Simulation summary

PBEsol run on ordered SrAg2In1.5Al0.5 (P-4m2), neutral interstitial Ag, 30-atom cell finished: average DOS within approximately ±0.4 eV of the Fermi level = 0.467 states/eV per atom
HSE06 run on LaAgGa6 (P4/mmm), neutral La vacancy defect, 32-atom cell finished: average DOS within approximately ±0.4 eV of the Fermi level = 0.255 states/eV per atom